DFT results

When Co solute at the hcp Ru Σ7 (0001) twist grain boundary (substituting on the most open Ru site, one solute atom per 1.33 nm²) is calculated with r2SCAN (remark: this method missed its lab check), the solute binding energy relative to a substitutional site in bulk Ru, negative if bound is -0.33 eV.